We ran PBE+D4 on double perovskite Sr2AlSbO6 and found that its effective mass of electrons is 0.26 m_0.
We ran r²SCAN on monoclinic ordered SnSe1.25S0.75 in Cm and found that its V/N is 26 A^3/atom.
We ran SCAN on tetragonal Zr2N2O in I4/mmm (remark: doubtful) and found that its directional harmonic mean hole mass ⟨1/mh*⟩⁻¹ is 0.668 m_0.
We ran PBEsol on ZrSnO4 in Cmmm (-2% biaxial strain in the (010) plane) (remark: without LO-TO splitting) and found that its top zone-centre optical mode is 792 cm⁻¹.
When rhombohedral Li2GeWTe6 in R3 is calculated with PET-MAD-S 1.6 (machine-learned potential), the V/N is 27 A^3/atom.
When rock-salt GeC is calculated with LDA, the ΔEf is 1.2 eV/atom.
When trigonal TaWN2 in P3m1 (+1.6% biaxial (0001) strain at constant perpendicular cell length) is calculated with PET-OMAD-S (machine-learned potential), the strain energy is 10.16 meV atom⁻¹ and the average in-plane stress (tensile positive) is 8.062 GPa.
We ran PET-OMAD-S (machine-learned potential) on rhombohedral LiInO2 in R-3m ([0001] axis strained uniaxially by +0.75%) and found that its V/N is 11 A^3/atom.
We ran PBEsol on double perovskite Ba2FeMoO6 in Fm-3m ([111] axis strained uniaxially by +0.75%) and found that its net magnetization is 0.4 μB/atom. Measurements on unstrained Ba2FeMoO6 (double perovskite, Fm-3m) find a saturation moment per atom of 0.3 μB (polycrystal, high-field value, low temperature, SQUID magnetometry).
When orthorhombic TiMo in Cmmm ([010] axis strained uniaxially by -1.6%) is calculated with PBE, the lowest zone-centre optic mode frequency (negative when imaginary) is 164.8 cm⁻¹.
We ran PBEsol+D3(BJ) on trigonal Ga2AlP3 in P3m1 and found that its directional harmonic mean hole mass ⟨1/mh*⟩⁻¹ is 0.246 m_0.
When cubic RbNbO3 is calculated with r²SCAN, the effective mass of electrons is 0.42 m_0.
We ran PBEsol on tetragonal Hf2ZrTiO8 in P-42m (+0.75% equibiaxial strain in (001)) and found that its lowest zone-centre optic mode frequency (negative when imaginary) is 101.2 cm⁻¹.
We ran PBE on zinc-blende BeS in F-43m and found that its V/N is 15 A^3/atom.
When a 2D slab of HfVSe2Te2 (uniaxial strain εxx = +1%, x ∥ shortest lattice vector) is calculated with PBEsol, the theoretical energy gap is 0.0 eV.
We ran SCAN on tetragonal CoPd2Si6 in I4/mmm and found that its density of states within about 0.2 eV of the Fermi energy is 0.217 states/eV per atom.
We ran PBE on VMn5As4 in Cmc21 and found that its V/N is 15 A^3/atom.
When SiGe in I-4m2 is calculated with PBE, the V/N is 17 A^3/atom.
When Si5P6O25 in R-3 (+2.4% biaxial strain in the (0001) plane) is calculated with PBE, the strain energy is 5.469 meV atom⁻¹ and the average in-plane stress (tensile positive) is 2.998 GPa.
When trigonal Ga8N5P3 in P3m1 (+3% biaxial (0001) strain at constant perpendicular cell length) is calculated with PBE, the strain energy is 19.71 meV atom⁻¹ and the average in-plane stress (tensile positive) is 6.713 GPa.
When monoclinic YIn2Al2N5 in Cm ([010] axis strained uniaxially by +2%) is calculated with rev-vdW-DF2, the effective mass of electrons is 0.22 m_0.
We ran PBEsol on In3NTe3 in P-62m and found that its V/N is 26 A^3/atom.
We ran PBE+U on monoclinic Ba2CoSO6 in C2 and found that its largest atomic spin magnetic moment is 2.660 Bohr magnetons.
We ran r²SCAN on rhombohedral Ni3Cu3Sn2 in R3m (pressure: 10 GPa) and found that its theoretical energy gap is 0.0 eV.